Computed values

Crystal	Symmetry	System	Method	Ionisation energy [eV]
silicon diselenide (SiSe2)	I-42d	(1 1 0) face, 8.5 Å film	LDA	6.35